[rev-vdW-DF2] F adsorbed on Si/Ti-terminated TiSi(210), axes b < c < a, the most weakly bound atom of an adsorbed layer of 5.1 F atoms/nm² (5 per cell), with the others left on the surface, most stable site: lowest of the three F normal-mode frequencies in a rigid host = 109 cm^-1, middle of the three vibrational frequencies of F (host atoms fixed) = 150 cm^-1, highest of the three vibrational frequencies of F (host atoms fixed) = 553 cm^-1
[r²SCAN] added fluorine atom in amorphous W2C, single cell, highest saddle point on the lowest-barrier percolation path, W neighbors at 2.05, 2.05 and 2.06 Å (remark: a learned potential made the glass; no mode is imaginary here, as the unstable one also moves the host): lowest of the three normal-mode frequencies of fluorine in a rigid host = 178 cm^-1, F vibrational frequency (host atoms fixed, middle of three modes) = 444 cm^-1, highest of the three F vibrational frequencies with host atoms fixed = 620 cm^-1